Computed values

With PET-OMAD-S (machine-learned potential), we obtain for Cd4ZnS4Se [Imm2] a volume per atom of 24 Å^3/atom.
Calculations on monoclinic Pt2Sn3S10 [C2/m] with rVV10 yield a volume per atom of 22 Å^3/atom.
With r2SCAN, we obtain for cubic MgSc3O [Pm-3m] a volume per atom of 18 Å^3/atom.
Calculations on monoclinic TiZr2S2Se4 [C2/m] with r2SCAN+D3(BJ) yield a volume per atom of 23 Å^3/atom.